At the r2SCAN level, an O atom (bonded to 2 In and 2 Ga; 3.39 Å from the defect) at an O vacancy (charge 0; the missing O was bonded to 1 In, 1 Ga and 2 Zn; nearest metals Ga at 1.5 Å, Zn at 1.5 Å, In at 2.2 Å, Zn at 2.5 Å and Zn at 3.6 Å) in amorphous InGaZnO4 (cooled at 3 K/ps) (remark: not checked against measurements; a learned potential made the glass; with the core hole its sign may differ) shows an O 1s binding energy shift in the initial-state approximation, relative to the O mean in the pristine film of 0.04 eV and an initial-state contribution to the O 1s binding energy shift, referenced to the same atom with no defect present of 0.09 eV. At the HSE06-D3(BJ)//r2SCAN+rVV10 level, the reaction O-[C3H9Si]* + Mo(NMe2)4 → O-Mo(NMe2)3* + [C3H9Si]NMe2 (Mo(NMe2)4 = tetrakis(dimethylamido)molybdenum) at a full inhibitor layer of (dimethylamino)trimethylsilane (bound by SiMe3(NMe2) + H* → SiC3H9* + C2H7N; 2.8 per nm²), less one molecule per cell, on amorphous SiO2 with 4.1 OH per nm² (1.45 nm² cell) (remark: not checked against measurements; one patch of a glass that a learned potential made; the separated products may be too high; the slab has a lower form) shows a ΔE, separated reactants → separated products of 0.37 eV.